Q: What does vdW-DF3-opt1 give for monoclinic AgSbSeS2 (space group Cm, No. 8)?
A: The density of states within about 0.4 eV of the Fermi energy is 0.420 states/eV per atom.

Task: estimate the SevenNet-0 (machine-learned potential) result for monoclinic RhRuCa2O6(1 1 0) surface (space group C2/m, No. 12) (8.9 Å film).
Answer: surface energy γ 1.13 J/m²

Q: What does LDA give for hexagonal In2PdIrMg4(11-20) surface (space group P-6m2, No. 187) (6.9 Å film)?
A: The calculated bandgap is 0.00 eV.

Q: What does r2SCAN+D3(BJ) give for monoclinic Ta2Zn3O8 (space group C2/c, No. 15)?
A: The ΔE_f is -2.44 eV per atom.

Q: What does LDA give for tetragonal SnAlS2(1 0 0) surface (space group I4/mcm, No. 140) (15.6 Å film)?
A: The WF is 4.17 eV.

Q: What does r²SCAN give for tetragonal Ru3Ta2Ca (space group P4/mmm, No. 123)?
A: The B_0 is 148 GPa.

Task: estimate the LDA result for monoclinic V2Ga2O7(0 1 0) surface (space group C2/m, No. 12) (8.5 Å film).
Answer: highest spin magnetic moment among all atomic sites 0.896 μB

Q: What does r²SCAN give for a neutral Ga vacancy (VGa) (site 2 of 2) in rhombohedral Ga2Zn3Se6 (space group R3, No. 146) (44-atom cell) (remark: doubtful: the moment doesn't fit the electron count, so bands are partly filled on this k-mesh)?
A: The calculated maximum bandgap in the neighbourhood of the Fermi energy is 1.657 eV and the calculated occupied-unoccupied gap is 0.000 eV.

Q: What does r²SCAN give for a neutral Au-on-Cu antisite (next to 1 Al, 8 Au and 5 Cu) in Au5Cu4Al (space group P4/mmm) (40-atom cell)?
A: The density of states within about 0.4 eV of the Fermi energy is 0.274 states/eV per atom.

Q: What does r²SCAN give for a neutral N interstitial in Y3O (space group P6322) (24-atom cell)?
A: The largest displacement of a host atom is 0.084 Å.

Task: estimate the r2SCAN+rVV10 result for a sheet of SnGeSTe (space group Pm) (1 layer).
Answer: harmonic average of the effective mass of holes over crystal directions 0.151 m_0

Task: estimate the r²SCAN result for Cd substituting for Lu (CdLu) in monoclinic Lu2Si2O7 (lutetium disilicate) (space group C2/m, No. 12) (1 in 6).
Answer: total magnetic moment per cell 1 μB and highest spin magnetic moment among all atomic sites 0.167 μB

Task: estimate the r2SCAN+D3(BJ) result for Se substituting for Te in ScSbTe (space group I4/mmm) (1 in 10).
Answer: substitutional energy -0.49 eV

Q: What does PBEsol give for hexagonal In5AlZr12N6 (space group P-62m, No. 189)?
A: The calculated bandgap is 0.00 eV.

Q: What does PBEsol+DMFT give for orthorhombic Rh2Ta(0 0 1) surface (space group Cmcm, No. 63) (7.8 Å film)?
A: The calculated bandgap is 0.00 eV.

Task: estimate the PBEsol+D3(BJ) result for monoclinic GaCs3As2 (space group C2/c, No. 15) (remark: doubtful).
Answer: harmonic average of the effective mass of holes over crystal directions 1.260 m_0

Q: What does PBEsol give for tetragonal Co2TiSc(1 1 0) surface (space group P4/mmm, No. 123) (6.3 Å film) (remark: doubtful)?
A: The net spin moment is 0.00 μB/atom.

Task: estimate the r²SCAN result for Zr2Ir2Al3Ga (space group Cm).
Answer: crystal density 8.814 g/cm^3, average nearest-neighbour interatomic distance 2.577 Å, lattice parameter along the a axis 9.731 Å, cell length b 4.170 Å, unit-cell edge length c 6.662 Å and β angle of the conventional unit cell 90.26 °

Task: estimate the rVV10 result for a neutral S vacancy (VS) (site 6 of 9) in triclinic Sn4TiS9Se (space group P1, No. 1) (30-atom cell).
Answer: mean outward relaxation of the nearest neighbours around the defect 0.058 Å and largest displacement of a host atom 0.650 Å

Task: estimate the LDA result for tetragonal Rh2CsAs2(1 0 1) surface (space group I4/mmm, No. 139) (3.8 Å film).
Answer: WF 4.16 eV

Q: What does HSE06 give for Si substituting for Cu in stannite Cu2ZnGeS4 (space group I-42m) (1 in 10)?
A: The calculated occupied-unoccupied gap is 0.000 eV.

Task: estimate the PBEsol result for the (010) surface of Ca2VO4 (space group Pbam) (4.6 Å film).
Answer: net spin moment 0.14 μB/atom

Q: What does BLYP give for rhombohedral AgBaF6 (space group R-3m, No. 166) (remark: without LO-TO splitting)?
A: The highest Γ-point phonon frequency is 450 cm⁻¹.

Q: What does PBEsol give for cubic IrAsSe (space group P213, No. 198)?
A: The median optical transition energy E_med is 3.716 eV.

Q: What does PET-OMat-S (machine-learned potential) give for orthorhombic Nb3Ta5N8 (space group Amm2, No. 38)?
A: The mean atomic volume is 10.8 Å3/atom.

Q: What does HSE06 give for orthorhombic Ir5Ru(1 0 0) surface (space group Cmmm, No. 65) (5.7 Å film)?
A: The WF is 5.30 eV.

Q: What does r²SCAN give for rhombohedral Ru5Cr8(10-11) surface (space group R-3m, No. 166) (3.9 Å film)?
A: The density of states within about 0.2 eV of the Fermi energy is 0.998 states/eV per atom.

Task: estimate the PBEsol result for a neutral Ti self-interstitial (Ti_i) in hexagonal TiHfAsP (space group P63mc, No. 186) (32-atom cell, from the pure elements).
Answer: energy of formation 2.03 eV

Task: estimate the SevenNet-0 (machine-learned potential) result for orthorhombic CuNi3Co6 (space group Amm2, No. 38).
Answer: mean atomic volume 11.0 Å3/atom

Q: What does r²SCAN give for a neutral As vacancy (VAs) in trigonal AlTi6As2 (space group P31m, No. 157) (27-atom cell, from the pure elements)?
A: The energy of formation is 4.58 eV.

Q: What does r2SCAN+D3(BJ)-ATM give for Ru substituting for In (RuIn) in hexagonal YInO3 (yttrium indate) (space group P63cm, No. 185) (1 in 6)?
A: The calculated occupied-unoccupied gap is 0.291 eV.

Task: estimate the r²SCAN result for a neutral Rh vacancy (VRh) in trigonal RhLiRb2H6 (space group P-3m1, No. 164) (60-atom cell, from the pure elements).
Answer: energy of formation 9.64 eV